| Formula | System | Method | Remark | Initial-state In 1s binding-energy shift (relative to its element's mean in the defect-free film) [eV] | Initial-state In 1s binding-energy shift (relative to the same atom without the defect) [eV] |
|---|---|---|---|---|---|
| InGaZnO4 (amorphous, quench rate = 3 K/ps) | In atom (bonded to 5 O and 1 H; to 6 O without the defect; 2.06 Å from the defect) at an O vacancy holding one H (charge +1; as H on metal; the missing O was bonded to 2 In and 1 Zn; nearest metals Zn at 1.8 Å, In at 2.1 Å, In at 2.1 Å, Ga at 3.3 Å and Zn at 3.5 Å) | r2SCAN | not checked against measurements; a learned potential made the glass; without the cell's charged background, about 0.2 eV higher per unit of positive charge; with the core hole its sign may differ | 0.48 | 0.68 |